DFT results

| Crystal | Symmetry | Theory | Remark | Formation energy [eV per atom] |
|---|---|---|---|---|
| BaSrTe2 | R-3m | r2SCAN meta-GGA | - | -2.08 |
| MgGa₂SnAs₄ | I4̄2m | GGA-PBEsol | - | -0.27 |
| TiAl₅ | C2/m | vdW-DF-cx | doubtful: it includes the strain energy of another functional's geometry | -0.14 |
| Y₆Cu₂ZnAg₃ | I4mm | r2SCAN meta-GGA | - | -0.31 |
| RhCu6Ag2 | Imm2 | HSE06 hybrid DFT | - | 0.07 |
| Ta₂Ni₃PdAu₂ | C222 | r2SCAN meta-GGA | - | -0.17 |
| Sn3Ge3SeS3Te2 | Cm | r2SCAN meta-GGA | doubtful: it includes the strain energy of another functional's geometry | -0.20 |
| lanthanum oxybromide (LaOBr) | P4/nmm | HSE06 hybrid DFT | doubtful: it relaxed to a cell whose proportions differ from the given one's by over 8% | -3.24 |
| monoclinic indium germanate | - | r2SCAN meta-GGA | - | -1.87 |
| Ni₃AuSn₆ | R3̄m | HSE06 hybrid DFT | doubtful: it includes the strain energy of another functional's geometry | -0.21 |
| MoCoP | Pnma | SevenNet-l3i5 (machine-learned potential) | - | -0.67 |
| CuAg₃Br₂Cl₆ | Cm | r²SCAN+D3(BJ) | - | -0.54 |
| ScTiAg₄ | P4/mmm | GGA-PBEsol | - | -0.17 |
| lanthanum scandate (LaScO₃) | R3̄ | LAK | - | -3.79 |
| Hf₅Rh₄Cu | P4/mmm | r2SCAN meta-GGA | - | -0.74 |
| MgHgTe2 | Pmn21 | GGA-PBEsol | - | -0.47 |
| Pb₄GeSe₅ | I4 | SevenNet-0 (machine-learned potential) | - | -0.50 |
| Ti₂Pd₂GaBi | I4̄2d | optB88-vdW | doubtful: it includes the strain energy of another functional's geometry | -0.40 |
| Co₃PdNi | R3m | GGA-PBEsol | - | 0.08 |
| Ir2InGa | P4/mmm | HSE06 hybrid DFT | doubtful: it includes the strain energy of another functional's geometry | -0.41 |
| MnFe₂PdNi₂ | P4mm | HSE06 hybrid DFT | doubtful: it includes the strain energy of another functional's geometry | -0.22 |
| copper(II) tantalate (CuTa₂O₆) | Imm2 | HSE06 hybrid DFT | - | -2.39 |
| CuIn | I4/m | SevenNet-0 (machine-learned potential) | doubtful: it relaxed to a cell whose proportions differ from the given one's by over 8% | 0.06 |
| ordered MoS₀.₅SeTe₀.₅ | P6̄m2 | r²SCAN+rVV10 | doubtful: it includes the strain energy of another functional's geometry | -0.67 |